DFT results

* InMnVF6 in P312, neutral V interstitial, 27-atom cell, from the pure elements: r²SCAN+rVV10 (remark: doubtful: the reference from which the result counts may be unsound) ΔE<sub>f</sub> -0.61 eV
* TaWMo<sub>2</sub>S<sub>8</sub> in Pm, monoclinic, neutral Mo-on-S antisite defect (MoS) (site 5 of 8), 24 atoms per supercell: r²SCAN+rVV10 DOS near E<sub>F</sub> (about ±0.4 eV) 0.254 states/eV per atom
* VTaO4 in C2/m, neutral Ta interstitial, 36-atom cell: DFT-PBEsol net spin magnetic moment per cell 16.97 μ_B, highest spin moment of any atom 1.928 μ_B
* MgHfZrPd(110) slab in P4mm, tetragonal, 13.8 Å thick layer: r²SCAN+SOC (remark: doubtful: it includes the strain energy of another functional's geometry) specific surface energy 1.67 J/m²
* LaYSc<sub>6</sub> in P-6m2, hexagonal: DFT-r2SCAN a-axis length 6.872 angstrom, lattice parameter c 5.365 angstrom
* h-BN, 2D sheet, thickness 1 layer: HSEsol ionization potential (IP) 6.65 eV
* SrAgTeF(100) slab in P4/nmm, tetragonal, 4.3 Å thick layer: DFT-r2SCAN specific surface energy 0.50 J/m²
* Y<sub>5</sub>ScNi<sub>2</sub>Zn<sub>4</sub> in C2/m, monoclinic: DFT-r2SCAN θ<sub>D</sub> from the mean sound velocity 309.6 K
* CdClI in P2<sub>1</sub>/m, monoclinic, 2D sheet, 3-layer-thick film: HISS computed band gap E<sub>g</sub> 4.07 eV
* B<sub>2</sub>AsP in P-4m2, tetragonal: DFT-PBEsol computed band gap E<sub>g</sub> 0.91 eV
* La<sub>3</sub>Ni<sub>2</sub>IrZn<sub>3</sub> in P-6, hexagonal: MS-B86bl average volume per atom 20.0 Å³ per atom
* ordered Ga<sub>0.75</sub>Al<sub>0.25</sub>Se<sub>0.5</sub>S<sub>0.5</sub> in P3m1, trigonal, neutral Ga-on-Se antisite defect (GaSe) (site 1 of 2), 32 atoms per supercell: DFT-PBEsol (remark: doubtful: the moment doesn't fit the electron count, so bands are partly filled on this k-mesh) net spin magnetic moment per cell 0.556 μ_B, highest spin moment of any atom 0.075 μ_B
* LiSn3BiTe5 in R3m: rev-vdW-DF2 (remark: doubtful: it includes the strain energy of another functional's geometry) formation enthalpy -0.40 eV/atom
* LiCu3TiTe4 in P-43m, neutral Cu vacancy, 36-atom cell, from the pure elements: PET-MAD-S 1.6 (machine-learned potential) ΔE<sub>f</sub> 0.45 eV
* L12 TaRh3 in Pm-3m, (111) surface, 6.7 Å film: r²SCAN+SOC DOS near E<sub>F</sub> (about ±0.2 eV) 0.967 states/eV per atom
* ZrNb<sub>2</sub>P in Cmcm, orthorhombic, neutral Zr-on-Nb antisite defect (ZrNb), 24 atoms per supercell: DFT-PBEsol DOS near E<sub>F</sub> (about ±0.4 eV) 0.605 states/eV per atom
* MnGaGe in P4/nmm, tetragonal: PBEsol+DMFT maximum long-time d-shell magnetic moment in the paramagnetic phase 1.809 μ_B, largest instantaneous d-shell magnetic moment 2.518 μ_B
* Ga<sub>2</sub>V<sub>2</sub>O<sub>7</sub>(110) slab in C2/m, monoclinic, 14.6 Å thick layer: SCAN+rVV10 (remark: doubtful: it includes the strain energy of another functional's geometry) specific surface energy 0.96 J/m²
* UNi2Ge2 in I4/mmm, Nb substituting for U, 1 in 6: DFT-PBEsol DOS near E<sub>F</sub> (about ±0.4 eV) 1.513 states/eV per atom, spin polarization near the Fermi level 9.16 %, net spin magnetic moment per cell 2.364 μ_B, highest spin moment of any atom 1.830 μ_B
* V<sub>3</sub>Ni<sub>4</sub>Si<sub>4</sub> in Immm, orthorhombic, neutral missing vanadium atom (Va<sub>V</sub>) (6-fold site), 33 atoms per supercell: SCAN+rVV10 (remark: doubtful) net spin magnetic moment per cell 9.289 μ_B
* CdSnSe2 in P-1, neutral H interstitial, 24-atom cell: DFT-HSE06 computed energy gap between occupied and unoccupied states 0.000 eV
* NiNbO<sub>4</sub>(001) slab in C2/m, monoclinic, 6.1 Å thick layer: DFT-HSE06 (remark: doubtful: it includes the strain energy of another functional's geometry) specific surface energy 0.22 J/m²
* PbZr<sub>3</sub>O<sub>7</sub> in P2<sub>1</sub>/m, monoclinic, P-for-O substitution (PO) (site 6 of 7), 1-in-28 replacement: DD-RSH-CAM computed energy gap between occupied and unoccupied states 2.599 eV, net spin magnetic moment per cell 1 μ_B, highest spin moment of any atom 0.439 μ_B
* Sc<sub>2</sub>IrAg(110) slab in Fm-3m, cubic, 4.6 Å thick layer: HSE12s+SOC electron work function 3.44 eV
* Ca<sub>2</sub>LaRh(110) slab in Cmcm, orthorhombic, 7.5 Å thick layer: DFT-HSE06 DOS near E<sub>F</sub> (about ±0.2 eV) 0.599 states/eV per atom
* Cs4TeSSe4 in Cm: DFT-HSE06 average volume per atom 40.6 Å³ per atom
* Zr5Sc3Fe2Co6 in C2: GAM DOS near E<sub>F</sub> (about ±0.4 eV) 0.848 states/eV per atom, spin polarization near the Fermi level -10.41 %, highest spin moment of any atom 1.421 μ_B
* K<sub>3</sub>BAs<sub>2</sub>(110) slab in C2/c, monoclinic, 12.6 Å thick layer: DFT (LDA) electron affinity 1.98 eV
* NiAgF2 in R-3m: DFT-PBEsol magnetic moment 0.48 μB per atom
* Ir<sub>2</sub>Pt in I4/mmm, tetragonal: DFT-HSE06 (remark: doubtful: it includes the strain energy of another functional's geometry) formation enthalpy 0.05 eV/atom
* Pb6SnSe4Te3 in Cm, neutral Pb vacancy (site 1 of 6), 42-atom cell, from the pure elements: r²SCAN+rVV10 (remark: doubtful: it includes the strain energy of another functional's geometry) ΔE<sub>f</sub> 2.25 eV
* 2H-NbSe2 in P63/mmc, Sb substituting for Nb, 1 in 8: HSE06+D3(BJ) (remark: doubtful: the cell isn't fully relaxed) DOS near E<sub>F</sub> (about ±0.4 eV) 0.424 states/eV per atom